Simulation summary

formula  symmetry  method  colour CIELAB (L*)  colour CIELAB (a*)  colour CIELAB (b*)  colour CIELAB (C*)
Ca2InGa6  P-3m1  r2SCAN  87  1  4  4
CuPdTiZr  P4mm  r2SCAN  82  -5  5  7
Co$_5$Pt  Cmmm  r2SCAN  84  0.00  2  2
Sr3Mn2RuO9  P-3m1  r2SCAN+U  56  -3  -2  4
BaPtGa3  I4mm  r2SCAN  85  -4  13  14
AuC$_2$PZr$_4$  P$\bar{6}$m2  r2SCAN  68  -6  -7  9
MgPd$_6$Pt  P4/mmm  r2SCAN  85  1  5  5
zirconium monosulfide  P6$_3$/mmc  r2SCAN  77  0.00  2  2